{"formula": "amorphous InGaZnO4 (cooled at 270 K/ps)", "case": "O atom (neighbours Ga at 1.84 Å (which has 4 O), Ga at 1.95 Å (5 O), In at 2.13 Å (5 O)), defect-free, quenched sample 3", "xc": "r2SCAN ΔSCF", "remark": "not checked against measurements; a learned potential made the glass", "core-level O 1s binding-energy shift (relative to its element's mean in the defect-free film) [eV]": 0.27}
{"formula": "HfO2/SiO2 on Si(110)", "case": "O atom (bonded to 2 Si at 1.61 to 1.67 Å with an angle of 139°; 3.3 Å from the defect's centre; 0.7 Å into the amorphous SiO2 from the Si/SiO2 interface at the channel's upper face) at a Si dangling bond (backed by three Si, a centre of the Pb family) (charge 0; spin moment 1 μB; 0.8 Å into the Si from the Si/SiO2 interface at the channel's upper face) in a stack", "xc": "r2SCAN ΔSCF on HSE06 geometries", "remark": "atoms' shifts narrowly missed their lab check; one small model of the interface; the mean of any spin-split line", "core-level O 1s binding-energy shift (relative to the mean line inside the amorphous SiO2 on the channel's upper face without the defect) [eV]": -0.42}
{"formula": "O-covered Ir(111) (0.25 ML, fcc sites, 2×2)", "case": "O atom (bonded to O, and to 2 Ir of the surface) of intact adsorbed O2, coverage 0.98 × 10¹⁴ cm⁻²", "xc": "PBEsol ΔSCF on r2SCAN+rVV10 geometries", "remark": "not checked against measurements", "core-level O 1s binding-energy shift (relative to O bonded to 2 H in gaseous H2O, after adding the adsorbate-free surface's work function) [eV]": -2.58}
{"formula": "amorphous In-Zn mixed oxide with a molar In-to-Zn ratio of 1:5", "case": "O atom (neighbours Zn at 1.93 Å (which has 4 O), Zn at 1.93 Å (4 O), In at 2.01 Å (4 O); 2.78 Å from the defect) at an O vacancy holding one H (charge +1; as H on metal; the missing O was bonded to 3 In; nearest metals In at 2.1 Å, In at 2.2 Å, In at 2.9 Å, In at 3.5 Å and Zn at 3.6 Å)", "xc": "r2SCAN ΔSCF", "remark": "not checked against measurements; a learned potential made the glass; without the cell's charged background, about 0.2 eV higher per unit of positive charge", "core-level O 1s binding-energy shift (relative to its element's mean in the defect-free film) [eV]": -0.13}
{"formula": "amorphous In-Ga mixed oxide with a molar In-to-Ga ratio of 1:1", "case": "O atom (of a hydroxyl; neighbours Ga at 1.88 Å (which has 4 O), Ga at 1.96 Å (6 O); H at 1.002 Å; 1.0 Å from the defect) at interstitial H (charge -1; as a hydroxyl; nearest metals Ga at 2.4 Å, Ga at 2.4 Å, Ga at 2.6 Å, In at 2.9 Å and In at 3.1 Å)", "xc": "r2SCAN ΔSCF", "remark": "a learned potential made the glass; it may ionize in a larger cell; metals trap two of the electrons, and in HSE06 such forms are almost never as stable as charge +1; includes a lasting rearrangement of the glass; without the cell's charged background, about 0.2 eV higher per unit of positive charge", "core-level O 1s binding-energy shift (relative to its element's mean in the defect-free film) [eV]": 1.01}
{"formula": "amorphous In-Ga-Zn oxide (In:Ga:Zn = 3:2:1)", "case": "O atom (neighbours In at 2.13 Å (which has 5 O), Zn at 2.15 Å (4 O), In at 2.17 Å (5 O), In at 2.18 Å (5 O); 2.94 Å from the defect) at an O vacancy holding one H (charge -1; as H on metal; the missing O was bonded to 3 In and 1 Ga; nearest metals Ga at 2.0 Å, In at 2.3 Å, In at 2.3 Å, In at 2.8 Å and Zn at 3.5 Å)", "xc": "HSE06 ΔSCF on r2SCAN geometries", "remark": "not checked against measurements; a learned potential made the glass; it may ionize in a larger cell; metals trap two of the electrons, and in HSE06 such forms are almost never as stable as charge +1; includes a lasting rearrangement of the glass; without the cell's charged background, about 0.2 eV higher per unit of positive charge", "core-level O 1s binding-energy shift (relative to its element's mean in the defect-free film) [eV]": 0.21}
{"formula": "α-cristobalite SiO₂(101) surface with 4.9 single silanol groups per nm²", "case": "O atom (in C3H9O3Si; bonded to 2 O) of the adsorbed product of the step O-SiMe3* + O3 → O-SiMe2(OOOMe)* (earlier: SiMe3(NMe2) binds at O-H and loses NMe2 as HNMe2), coverage 0.61 × 10¹⁴ cm⁻²", "xc": "HSE06 ΔSCF on r2SCAN+rVV10 geometries", "remark": "not checked against measurements; the product may have lower forms; less sure, as electrons probably drifted into a level that the hole pulls down", "core-level O 1s binding-energy shift (relative to O bonded to 2 O in gaseous O3) [eV]": -6.35}
{"formula": "SiO₂ on the polar planes of GaN", "case": "O atom (bonded to 1 Si at 1.59 Å and 1 Ga at 1.78 Å with an angle of 131°; 1.5 Å into the amorphous SiO2 from the interface at the N face (000-1) of GaN) in a stack", "xc": "HSE06 ΔSCF", "remark": "atoms' shifts narrowly missed their lab check; one small model of the interface", "core-level O 1s binding-energy shift (relative to the mean line inside the amorphous SiO2) [eV]": -1.24}
{"formula": "clean Pt(111)", "case": "O atom (in O3Ru; bonded to Ru, and to Pt of the surface; one of 2 alike) of the adsorbed product of the step RuO4 → RuO3* + O*, coverage 0.94 × 10¹⁴ cm⁻²", "xc": "r2SCAN ΔSCF on r2SCAN+rVV10 geometries", "remark": "not checked against measurements; the program warned about the relaxation's electronic state; the product may have lower forms", "core-level O 1s binding-energy shift (relative to O bonded to Ru in gaseous RuO4, after adding the adsorbate-free surface's work function) [eV]": -3.77, "initial-state part of the O 1s shift (relative to O bonded to Ru in gaseous RuO4, after adding the adsorbate-free surface's work function) [eV]": -0.28, "final-state (screening) part of the O 1s shift (relative to O bonded to Ru in gaseous RuO4, after adding the adsorbate-free surface's work function) [eV]": -3.49}
{"formula": "amorphous Si₃N₄ (NH₂: 4.3 nm⁻², NH: 4.3 nm⁻²)", "case": "O atom (in a molecule with no bond to the surface; bonded to C; accepting an H bond from N) of intact adsorbed HCOOH, coverage 0.86 × 10¹⁴ cm⁻²", "xc": "PBEsol ΔSCF on r2SCAN+rVV10 geometries", "remark": "not checked against measurements; one small patch, and a learned potential made the glass; the surface is metastable, as it has a lower form; less sure, as electrons probably drifted into a level that the hole pulls down", "core-level O 1s binding-energy shift (relative to O bonded to C in gaseous HCOOH) [eV]": -2.77}
{"formula": "a-In–Ga–Zn–O with cation ratio In:Ga:Zn = 2:2:1", "case": "O atom (neighbours Ga at 1.84 Å (which has 4 O), In at 2.11 Å (5 O), In at 2.22 Å (5 O)), quenched structure 6, no defects", "xc": "r2SCAN ΔSCF", "remark": "not checked against measurements; a learned potential made the glass", "core-level O 1s binding-energy shift (relative to its element's mean in the defect-free film) [eV]": -0.07}
{"formula": "hydroxylated monoclinic HfO₂(1̄11) surface (2.3 terminal OH/nm², 2.3 bridging OH/nm²)", "case": "O atom (in C9H17HfN2O3; bonded to H and O, and to Hf of the surface; donating an H bond to O) of the adsorbed product of the step O-Hf(C5H5)(NMe2)2* + O3 → O-Hf(C5H5)(NMe2)(NMeCH2-OOOH)* (earlier: HfCp(NMe2)3 binds at O-H and loses NMe2 as HNMe2), coverage 0.76 × 10¹⁴ cm⁻²", "xc": "PBEsol ΔSCF on r2SCAN+rVV10 geometries", "remark": "not checked against measurements; the product may have lower forms; less sure, as electrons probably drifted into a level that the hole pulls down", "core-level O 1s binding-energy shift (relative to O bonded to O in gaseous O3) [eV]": -3.73}
{"formula": "amorphous In-Zn oxide (In:Zn = 1:3)", "case": "O atom (of a hydroxyl; neighbours Zn at 1.97 Å (which has 4 O), Zn at 1.99 Å (5 O), Zn at 2.02 Å (3 O); H at 1.014 Å; 1.01 Å from the defect) at interstitial H (charge -1; as a hydroxyl; nearest metals Zn at 2.2 Å, Zn at 2.3 Å, Zn at 2.4 Å, Zn at 2.6 Å and In at 2.8 Å)", "xc": "r2SCAN ΔSCF", "remark": "a learned potential made the glass; it may ionize in a larger cell; metals trap two of the electrons, and in HSE06 such forms are almost never as stable as charge +1; without the cell's charged background, about 0.2 eV higher per unit of positive charge", "core-level O 1s binding-energy shift (relative to its element's mean in the defect-free film) [eV]": 0.74}
{"formula": "a-In–Ga–Zn–O with cation ratio In:Ga:Zn = 1:1:2", "case": "O atom (of a hydroxyl; neighbours Zn at 1.96 Å (which has 3 O), Zn at 1.96 Å (4 O), In at 2.44 Å (6 O); H at 0.997 Å; 1.0 Å from the defect) at an O vacancy holding two H (charge +2; as one H on metal and a hydroxyl; the missing O was bonded to 1 In and 3 Zn; nearest metals Zn at 2.0 Å, Zn at 2.0 Å, In at 2.1 Å, Zn at 2.4 Å and Zn at 3.6 Å)", "xc": "r2SCAN ΔSCF", "remark": "a learned potential made the glass; without the cell's charged background, about 0.2 eV higher per unit of positive charge", "core-level O 1s binding-energy shift (relative to its element's mean in the defect-free film) [eV]": 1.93}
{"formula": "(2×2)-O_hcp/Ru(0001) at θ_O = 0.25", "case": "O atom (bonded to C, and to Ru of the surface; one of 2 alike) of intact adsorbed RuCpEt(CO)2, coverage 0.99 × 10¹⁴ cm⁻²", "xc": "PBEsol ΔSCF on r2SCAN+rVV10 geometries", "remark": "not checked against measurements; at best metastable, as a reacted form is lower", "core-level O 1s binding-energy shift (relative to O bonded to C in gaseous RuCpEt(CO)2, after adding the adsorbate-free surface's work function) [eV]": -2.25}
{"formula": "Si2N2O", "sg": "Cmc21", "case": "Ge on Si's site, charge 0, atom: O with 1 Si at 1.62 Å and 1 Ge at 1.75 Å, 1.8 Å from the defect", "xc": "HSE06 ΔSCF on r2SCAN geometries", "remark": "such values missed their lab check", "core-level O 1s binding-energy shift (relative to the perfect crystal) [eV]": -0.33}
{"formula": "a-In–Ga–Zn–O with cation ratio In:Ga:Zn = 5:1:6", "case": "O atom (neighbours Zn at 1.88 Å (which has 4 O), In at 2.02 Å (5 O), In at 2.12 Å (6 O); 3.77 Å from the defect) at an O vacancy holding one H (charge +1; as H on metal; the missing O was bonded to 1 In, 1 Ga and 2 Zn; nearest metals Zn at 1.9 Å, In at 2.0 Å, Ga at 2.9 Å, Zn at 3.5 Å and Zn at 3.6 Å)", "xc": "HSE06 ΔSCF on r2SCAN geometries", "remark": "not checked against measurements; a learned potential made the glass; includes a lasting rearrangement of the glass; without the cell's charged background, about 0.2 eV higher per unit of positive charge", "core-level O 1s binding-energy shift (relative to its element's mean in the defect-free film) [eV]": -0.68}
{"formula": "Mo(110)/amorphous Al₂O₃/Mo(110) with an excess of 6.2 O atoms nm⁻²", "case": "O atom (bonded to 4 Al at 1.79 to 2.13 Å; 3.4 Å into the amorphous Al2O3 from the electrode's outer plane) in a stack", "xc": "LAK ΔSCF on r2SCAN geometries", "remark": "atoms' shifts narrowly missed their lab check; one small model of the interface; the stack has a lower, rebuilt form; the shift's zero is unsure by a few tenths of an eV", "core-level O 1s binding-energy shift (relative to the mean line 3 to 5.5 Å from the metal in the amorphous Al2O3) [eV]": 0.30}
{"formula": "clean W(110)", "case": "O atom (bonded to C, and to 2 W of the surface; one of 2 alike) of intact adsorbed Mo(CO)6, coverage 0.88 × 10¹⁴ cm⁻²", "xc": "RPBE ΔSCF on r2SCAN+rVV10 geometries", "remark": "not checked against measurements; at best metastable, as a reacted form is lower", "core-level O 1s binding-energy shift (relative to O bonded to C in gaseous hexacarbonylmolybdenum, after adding the adsorbate-free surface's work function) [eV]": -3.47}
{"formula": "SiO₂-covered Si(001)", "case": "O atom (bonded to 2 Si at 1.62 to 1.64 Å with an angle of 118°; 2.7 Å from the defect's centre; 4.8 Å into the amorphous SiO2 from the interface) at an O vacancy (charge 0; 3.1 Å into the amorphous SiO2 from the interface) in a stack", "xc": "HSE06 ΔSCF", "remark": "atoms' shifts narrowly missed their lab check; one small model of the interface", "core-level O 1s binding-energy shift (relative to the mean line inside the amorphous SiO2 without the defect) [eV]": -0.49}
{"formula": "non-crystalline In₂O₃", "case": "O atom (neighbours In at 2.07 Å (which has 6 O), In at 2.09 Å (5 O), In at 2.11 Å (5 O); 2.71 Å from the defect) at interstitial H (charge -1; as H on metal; nearest metals In at 2.0 Å, In at 2.0 Å, In at 2.6 Å, In at 2.8 Å and In at 3.4 Å)", "xc": "LAK ΔSCF on r2SCAN geometries", "remark": "not checked against measurements; a learned potential made the glass; usually not the lowest form at this charge; without the cell's charged background, about 0.2 eV higher per unit of positive charge", "core-level O 1s binding-energy shift (relative to its element's mean in the defect-free film) [eV]": -0.88}
{"formula": "Al₂O₃ layer on the (0001) surface of GaN", "case": "O atom (bonded to 3 Al at 1.72 to 2.00 Å; 1.9 Å from the defect's centre; 2.9 Å into the amorphous Al2O3 from the interface at the N face (000-1) of GaN) at interstitial H (charge +1; 3.5 Å into the amorphous Al2O3 from the interface at the N face (000-1) of GaN) in a stack", "xc": "PBEsol ΔSCF on HSE06 geometries", "remark": "atoms' shifts narrowly missed their lab check; one small model of the interface; the glass has partly ordered; includes a wider rearrangement of the stack", "core-level O 1s binding-energy shift (relative to the same atom without the defect) [eV]": 0.61, "initial-state part of the O 1s shift (relative to the same atom without the defect) [eV]": 0.74, "final-state (screening) part of the O 1s shift (relative to the same atom without the defect) [eV]": -0.13}
{"formula": "alpha-Al2O3", "sg": "R-3c", "case": "F on O's site next to Ga on Al's site, charge +1, atom: O with 3 Al at 1.88 to 1.98 Å and 1 Ga at 1.89 Å, 1.9 Å from the defect", "xc": "HSE06 ΔSCF on r2SCAN geometries", "remark": "such values missed their lab check", "core-level O 1s binding-energy shift (relative to the perfect crystal) [eV]": 0.67}
{"formula": "amorphous Al2O3 on amorphous InGaZn4O7", "case": "O atom (bonded to 1 Si at 1.68 Å, 1 Ga at 1.90 Å and 1 Zn at 2.07 Å; bonded to the added Si; 3.7 Å into the amorphous InGaZn4O7 from the interface) at Si on Zn's site with added H (charge +3; 2.3 Å into the amorphous InGaZn4O7 from the interface) in a stack", "xc": "HSE06 ΔSCF", "remark": "atoms' shifts narrowly missed their lab check; one small model of the interface; includes a wider rearrangement of the stack", "core-level O 1s binding-energy shift (relative to the same atom without the defect) [eV]": 2.28}
{"formula": "non-crystalline HfO₂ layer over a non-crystalline In₂O₃ underlayer", "case": "O atom (bonded to 1 H at 0.98 Å and 3 In at 2.11 to 2.34 Å; bonded to the added H; 2.3 Å into the amorphous In2O3 from the interface) at an O vacancy with added NH (charge +4; 1.3 Å into the amorphous In2O3 from the interface) in a stack", "xc": "PBEsol ΔSCF on HSE06 geometries", "remark": "atoms' shifts narrowly missed their lab check; one small model of the interface; includes a wider rearrangement of the stack; atoms move off their sites; the passivant doesn't stay bonded at the defect", "core-level O 1s binding-energy shift (relative to the mean line inside the amorphous In2O3 without the defect) [eV]": 2.02, "initial-state part of the O 1s shift (relative to the mean line inside the amorphous In2O3 without the defect) [eV]": 1.21, "final-state (screening) part of the O 1s shift (relative to the mean line inside the amorphous In2O3 without the defect) [eV]": 0.81}
{"formula": "amorphous In-Zn mixed oxide with a molar In-to-Zn ratio of 1:1", "case": "O atom (of a hydroxyl; neighbours Zn at 1.99 Å (which has 4 O), In at 2.20 Å (6 O), In at 2.27 Å (6 O); H at 1.023 Å; 1.02 Å from the defect) at interstitial H (charge -1; as a hydroxyl; nearest metals Zn at 2.0 Å, In at 2.4 Å, In at 2.7 Å, In at 2.7 Å and In at 3.0 Å)", "xc": "HSE06 ΔSCF on r2SCAN geometries", "remark": "a learned potential made the glass; metals trap two of the electrons, and in HSE06 such forms are almost never as stable as charge +1; without the cell's charged background, about 0.2 eV higher per unit of positive charge", "core-level O 1s binding-energy shift (relative to its element's mean in the defect-free film) [eV]": 0.64}
{"formula": "amorphous Ga2O3", "case": "O atom (neighbours Ga at 1.82 Å (which has 5 O), Ga at 1.84 Å (4 O), Ga at 1.89 Å (4 O); 3.07 Å from the defect) at an O vacancy (charge +2; the missing O was bonded to 3 Ga; nearest metals Ga at 2.2 Å, Ga at 2.4 Å, Ga at 2.7 Å, Ga at 3.4 Å and Ga at 3.5 Å)", "xc": "LAK ΔSCF on r2SCAN geometries", "remark": "not checked against measurements; a learned potential made the glass; without the cell's charged background, about 0.2 eV higher per unit of positive charge", "core-level O 1s binding-energy shift (relative to its element's mean in the defect-free film) [eV]": 0.38}
{"formula": "amorphous In-Ga-Zn oxide (In:Ga:Zn = 1:2:1)", "case": "O atom (of a hydroxyl; neighbours Ga at 2.15 Å (which has 5 O), In at 2.19 Å (6 O), In at 2.27 Å (3 O); H at 0.969 Å; 0.97 Å from the defect) at interstitial H (charge -1; as a hydroxyl; nearest metals In at 2.6 Å, Ga at 2.6 Å, In at 2.6 Å, Ga at 2.9 Å and Ga at 3.3 Å)", "xc": "HSE06 ΔSCF on r2SCAN geometries", "remark": "a learned potential made the glass; metals trap two of the electrons, and in HSE06 such forms are almost never as stable as charge +1; includes a lasting rearrangement of the glass; without the cell's charged background, about 0.2 eV higher per unit of positive charge", "core-level O 1s binding-energy shift (relative to its element's mean in the defect-free film) [eV]": 1.46}
{"formula": "monoclinic HfO2(001) on amorphous SiO2", "case": "O atom (bonded to 1 Si at 1.66 Å and 2 Hf at 2.18 to 2.26 Å; 2.1 Å from the defect's centre; 0.1 Å into the amorphous SiO2 from the interface) at an O vacancy (charge +2; 0.5 Å into the monoclinic HfO2 from the interface) in a stack", "xc": "r2SCAN ΔSCF on HSE06 geometries", "remark": "atoms' shifts narrowly missed their lab check; one small model of the interface; atoms move off their sites; includes this model's interface dipole", "core-level O 1s binding-energy shift (relative to the mean line inside the monoclinic HfO2 without the defect) [eV]": 1.89}
{"formula": "(111) face of TiN with a full O adlayer, one-third H-capped, occupying the positions of the missing next N layer", "case": "O atom (bonded to 3 Ti of the surface) of reacted OH (split into O (on Ti) and H2O (with OH from the slab, with no bond to the surface)), coverage 1.08 × 10¹⁴ cm⁻²", "xc": "RPBE ΔSCF on r2SCAN+rVV10 geometries", "remark": "not checked against measurements; an idealized termination; other products may be lower", "core-level O 1s binding-energy shift (relative to O bonded to 2 H in gaseous H2O, after adding the adsorbate-free surface's work function) [eV]": -6.58}
{"formula": "bare Si(100), with buckled dimers (p(2×2))", "case": "O atom (bonded to C, and to Si of the surface) of intact adsorbed acetic acid, coverage 0.85 per nm²", "xc": "HSE06 ΔSCF on r2SCAN+rVV10 geometries", "remark": "not checked against measurements", "core-level O 1s binding-energy shift (relative to O bonded to C in gaseous AcOH) [eV]": -2.16}
{"formula": "rutile SnO2", "sg": "P42/mnm", "case": "As on Sn's site, charge +1, atom: O with 1 As at 1.88 Å and 2 Sn at 2.13 to 2.15 Å, 1.9 Å from the defect", "xc": "PBEsol ΔSCF on r2SCAN geometries", "remark": "such values missed their lab check", "core-level O 1s binding-energy shift (relative to the perfect crystal) [eV]": 0.67}